First-principles data

hydroxylated monoclinic ZrO$_2$($\bar{1}$11) surface (4.5 bridging OH/nm²), surface Zr atom (bonded to 6 O, and to N of the adsorbate; 1.3 Å below the adsorbate-free surface's top heavy atom) beside intact adsorbed SiMe2(NMe2)2, surface concentration Γ = 0.75 nm⁻²
functional: PBEsol ΔSCF on r2SCAN+rVV10 geometries
remark: its lab check passed, but had no case like this; a bond of the surface opens; less sure for a transition metal in a compound
core-level Zr 3d5/2 binding-energy shift (relative to the substrate's own line): 0.17 eV